Task: estimate the transition-state theory on HSE06-D3(BJ)//r2SCAN+rVV10 result for the reaction Ge2H6 → Ge2H5* + H* (with the H going to the surface's O, opening one of the surface's Si-O bonds) on dried non-crystalline SiO$_{2}$ featuring exposed, strained Si sites and free OH groups at an areal density of 1.4 nm⁻² (cell footprint 1.45 nm², gas pressure set to 10 Pa) (remark: r2SCAN+rVV10 missed its lab check on sticking probabilities; one patch of a glass that a learned potential made; the slab has a lower form).
Answer: Arrhenius activation energy of the reaction from the adsorbed state (250 °C) 1.33 eV, log10 of the rate constant of the reaction from the adsorbed state in s⁻¹ (250 °C) -0.1, log10 of the reverse rate constant in s⁻¹ (250 °C) -6.7 and log10 of the reaction probability per collision (250 °C) -10.5

Task: estimate the transition-state theory on r2SCAN+rVV10 result for the reaction CH3O3S* + H2O → MeSO3H + OH* at a full inhibitor layer of methanesulfonic acid (bound by MeSO3H + NH2* → CH3SO3* + NH3; 3.4 per nm²) on a-Si$_{3}$N$_{4}$ surface bearing 4.3 NH$_{2}$ groups and 4.3 NH groups per nm² (cell footprint 1.16 nm², gas pressure set to 10 Pa) (remark: this method missed its lab check on layers' densities and losses; its edge-sharing tetrahedra may be unusually reactive; one patch of a glass that a learned potential made; the slab has a lower form).
Answer: Arrhenius activation energy of the reaction from the adsorbed state (250 °C) 1.67 eV, log10 of the prefactor of the reaction from the adsorbed state in s⁻¹ (250 °C) 11.7, log10 of the rate constant of the reaction from the adsorbed state in s⁻¹ (250 °C) -4.4, log10 of the reverse rate constant in s⁻¹ (250 °C) -3.4, Arrhenius activation energy of desorption of the gaseous product (250 °C) 1.16 eV and log10 of the prefactor of desorption of the gaseous product in s⁻¹ (250 °C) 18.2